DFT results

Calculations on a surface Si atom (bonded to Si and 4 Ti, and to Mo of the adsorbate; 0.1 Å below the adsorbate-free surface's top heavy atom) beside intact adsorbed MoOCl4 on bare C54-TiSi2(001) (coverage 0.64 per nm²) with r²SCAN+rVV10 (remark: the thin slab distorts; the surface is metastable, as it has a lower form; partly dissociated, with a bond stretched by over 18%; at best metastable, as a reacted form is lower) yield an interatomic distance between bonded Si atoms of 2.44 Å, a d_min(Si–Ti) of 2.52 Å, a Si-Ti bond length (max) of 2.80 Å and a surface–adsorbate Si–Mo bond length of 2.50 Å.